Simulation summary

According to DFT-PBEsol, orthorhombic ordered In₁.₅Al₀.₅AsBi in No. 42 has a formation energy of -0.05 eV per atom.
According to DFT-r2SCAN, triclinic ZnScRbBr₃Cl₃ in No. 1 has a formation energy of -1.92 eV per atom.
According to DFT-PBEsol, tetragonal ordered YTiSi₀.₂₅Ge₀.₇₅ in No. 107 has a formation energy of -0.75 eV per atom.
At the DFT-PBEsol level, Ag2Cu3 in R-3m shows a formation energy of 0.20 eV per atom.
At the DFT-PBEsol level, trigonal ScLiS₂ in No. 164 shows a formation energy of -1.81 eV per atom.
According to rev-vdW-DF2, tetragonal Ga₄PtRu₂ in No. 139 (remark: doubtful: it includes the strain energy of another functional's geometry) has a formation energy of -0.30 eV per atom.
According to r²SCAN+SOC, cubic InTlFr₂Cl₆ in No. 225 has a formation energy of -1.74 eV per atom.
According to PET-OMat-S (machine-learned potential), monoclinic MoV₅ in No. 12 has a formation energy of -0.05 eV per atom.
According to DFT (LDA), rhombohedral InScLa₂O₆ in No. 148 (remark: doubtful: it includes the strain energy of another functional's geometry) has a formation energy of -3.27 eV per atom.
At the N12 level, CaTaO3 in P4/mbm shows a formation energy of -2.76 eV per atom.
According to DFT-HSE06, orthorhombic CuVZr in No. 74 (remark: doubtful: it includes the strain energy of another functional's geometry) has a formation energy of 0.08 eV per atom.
At the PET-MAD-S 1.6 (machine-learned potential) level, tetragonal PdMoHf₂ in No. 123 shows a formation energy of -0.45 eV per atom.
At the DFT-r2SCAN level, triclinic AlRbBr₃Cl₃ in No. 1 shows a formation energy of -1.43 eV per atom.
According to DFT-PBEsol, Ta4CuAl3 in P3m1 has a formation energy of 0.04 eV per atom.
At the DFT-r2SCAN level, V4ZnAlN2 in P-6m2 shows a formation energy of -0.82 eV per atom.
According to DFT-HSE06, rhombohedral MoZrTi₆C₄ in No. 160 has a formation energy of -0.68 eV per atom.
According to r²SCAN+rVV10, trigonal MoSnS₃Te in No. 156 has a formation energy of -0.47 eV per atom.
According to DFT-PBEsol, tetragonal NbCs₂RbO₄ in No. 121 has a formation energy of -2.17 eV per atom.
According to PET-MAD-S 1.6 (machine-learned potential), Hg8S7Se in P3m1 has a formation energy of -0.23 eV per atom.
According to MACE-MPA-0 (machine-learned potential), Hf3Rh3Ni2B in P-62m has a formation energy of -0.78 eV per atom.
According to MACE-MPA-0 (machine-learned potential), hexagonal W₃Nb₃Ge₂Si in No. 189 has a formation energy of -0.30 eV per atom.
According to DFT-HSE06, monoclinic Nb₅Ta in No. 12 has a formation energy of 0.00 eV per atom.
At the DFT-HSE06 level, rhombohedral GaAl₄CuO₈ in No. 160 shows a formation energy of -2.55 eV per atom.
At the r²SCAN+D3(BJ) level, orthorhombic HfCa₆Se₅S₃ in No. 42 shows a formation energy of -2.27 eV per atom.
According to DFT-HSE06, monoclinic K₅H₃F₂ in No. 12 (remark: doubtful: it includes the strain energy of another functional's geometry) has a formation energy of -1.25 eV per atom.
At the optB88-vdW level, monoclinic ordered Mg₀.₅Cd₀.₅S₀.₂₅Te₀.₇₅ in No. 8 (remark: doubtful: it includes the strain energy of another functional's geometry) shows a formation energy of -0.78 eV per atom.
According to DFT-PBEsol, Ca3La3AlGa2Si3 in C2 has a formation energy of -0.60 eV per atom.
According to DFT-r2SCAN, Ba2SrRe2O8 in R-3m (remark: not the ground state) has a formation energy of -2.30 eV per atom.
According to BEEF-vdW, monoclinic ordered Sb₂Te₀.₅Se₂.₅ in No. 8 has a formation energy of -0.24 eV per atom.
At the DFT-PBEsol level, rhombohedral Cu₃K₂RbP₂ in No. 166 shows a formation energy of -0.31 eV per atom.
According to DFT-HSE06, tetragonal Bi₂GeS in No. 122 has a formation energy of 0.29 eV per atom.
According to MACE-MPA-0 (machine-learned potential), triclinic Rb₂SiSe₃ in No. 2 (remark: doubtful) has a formation energy of -0.99 eV per atom.